formula & symmetry & case & functional & remark & result \\
\hline
GeS2 with an amorphous structure & - & reaction S-S + HCl → S-Cl + H-S of one molecule with one S-S bond, at one 2.06 Å bond picked for a low transition state, with the attacked S bonded to 1 S and 1 Ge, and the leaving S to 2 S at an angle of 107° to the bond & r²SCAN on r²SCAN+rVV10 geometries & not checked against measurements; a learned potential made the glass & energy of the pre-reaction complex relative to the gas-phase molecule and the bare glass 0.10 eV \\
H–Si(100)(2×1) with one Si–H bond per dimer atom & - & band of the Si-C stretch of CH2 bonded to C and Si (one mode per cell) at the reacting site after the step Si-H* + Si(nPr)Cl3 → Si-Si(nPr)Cl2* + HCl, cell covering 1.2 square nanometres & rev-vdW-DF2 & not checked against measurements; the product may have lower forms & out-of-plane IR intensity per cell 6.8 km/mol \\
ZnGaInO4 & P2/m & (Hf_In–W_In) defect complex, cation-ordered, two In sites, one 6-fold O-coordinated at a mean 2.19 Å, the other 6-fold O-coordinated at a mean 2.19 Å, total moment 1 μB (charge +3) and 2 μB (charge +2), metastable at charge +3 & HISS + one-dimensional multiphonon theory with HSE06 coupling & the pair isn't bound at some charges; from an extrapolated curve; other routes probably dominate; such values missed their lab check badly, and real capture can be far faster & σn (direct multiphonon, 300 K, q = +3) 1.2e-15 cm² \\
MoP & P-6m2 & N trapped at a vacancy of Mo, N next to 3 P and 1 Mo & r²SCAN & rough, from a coarse k-mesh & Ω_rel -2.0 Å^3 \\
4H-SiC & - & (Al_Si–Mg_Si) defect complex, 4H polytype, charge 0, spin 3/2, on the hexagonal site of Si and the quasi-cubic site of Si, about Cs symmetry, nucleus: C with 2 Si at 1.83 Å, 1 Al at 1.96 Å and 1 Mg at 2.10 Å, with the most spin & r²SCAN on HSE06 geometries & - & spin density integrated over the atom's Voronoi cell 0.537 electrons \\
bare a-Al2O3 & - & etch step Cl2(g) → Cl (on 1 Al) + Cl (on 1 O), with the surface's Al-O formed (Cl2 breaking its Cl-Cl bond), computational cell spanning 1.11 nm² in the surface plane & HSE06-D3(BJ)//r²SCAN+rVV10 & not checked against measurements; one patch of a glass that a learned potential made & reaction barrier measured from the adsorbed initial state 0.62 eV; transition-state energy relative to the separated reactants 0.08 eV; backward activation energy Ea,b 0.34 eV \\
Al3Ni2 & P-3m1 & Zn diffusion via vacancies, Ni-substitutional, in a pair with V_Ni, rich limits at Δμi = 0 or zero vacancy formation energy, whichever is reached first, without other compounds & PBEsol on r²SCAN geometries & the same calculation in r2SCAN missed its lab check; an upper bound; diffusion in real samples may be far faster & diffusion activation energy at the equilibrium vacancy concentration under Ni-rich conditions 4.78 eV; diffusion activation energy at the equilibrium vacancy concentration under Al-rich conditions 3.23 eV \\
polar tetragonal (P4mm) PbZr0.5Ti0.5O3(001) slab between the (001) faces of two short-circuited rhodium electrodes & - & 16 cation planes thick, ending in (Zr,Ti)O2 below and PbO above, ordered alloy, fcc Rh strained to fit the film, single domain, polarized away from the top interface & RPBE on r²SCAN+rVV10 geometries & not checked against measurements; the electrode is strained by up to 6.0%; an interface reacted & electric field in the film perpendicular to the interfaces (positive in the polarisation direction) -1.4 MV/cm \\